Calculated properties

At the r2SCAN+rVV10 level, Ba4SI4 [C2/m] shows an interband ε2 (3 eV) of 0.40 and an interband ε2 (5 eV) of 2.2.